Simulation summary

PBEsol predicts that monoclinic Ag3POSe3 (Cm) has an electronic DOS in a window of about ±0.2 eV centered on the Fermi energy of 0.015 states/eV per atom.

r2SCAN gives tetragonal PdCo2Ge2 (P4/mbm) an electronic DOS in a window of about ±0.2 eV centered on the Fermi energy of 0.551 states/eV per atom.

HISS gives monoclinic Sr2Ni2As2N (C2/m) (+1% uniaxial strain along [001]) an electronic DOS in a window of about ±0.2 eV centered on the Fermi energy of 0.396 states/eV per atom.

r2SCAN predicts that InAl4NAs4 (R3m) (on the lattice of InAl4NP4) has an electronic DOS in a window of about ±0.2 eV centered on the Fermi energy of 0.041 states/eV per atom.

r2SCAN predicts that Ba2RuCdN (P4/mmm) (on the lattice of Ba2RuZnN) has an electronic DOS in a window of about ±0.2 eV centered on the Fermi energy of 0.494 states/eV per atom, a VRH shear modulus G of 30.23 GPa, an E_Hill of 78.76 GPa, a C11 of 109.5 GPa, a C12 of 14.90 GPa and a C13 of 35.02 GPa.

rSCAN gives MoGaO2 (R-3m) an electronic DOS in a window of about ±0.2 eV centered on the Fermi energy of 0.338 states/eV per atom and an average electron speed at the Fermi level of 6.272 10⁵ m/s.

HSE06 gives monoclinic AgCuSe6 (C2/m) (+2% biaxial strain in the (100) plane) an electronic DOS in a window of about ±0.2 eV centered on the Fermi energy of 0.256 states/eV per atom.

HSE06 predicts that trigonal Ga2AlN2Sb (P3m1) has an electronic DOS in a window of about ±0.2 eV centered on the Fermi energy of 0.128 states/eV per atom.